{"compound": "gaseous SeMePh", "system": "name: methyl(phenyl)selenium", "method": "ωB97X-D3(BJ)", "shortest centre–ligand Se–C bond distance [angstrom]": 1.903, "longest centre–ligand distance r_max(Se–C) [angstrom]": 1.929, "θ_C-Se-C [degrees]": 100}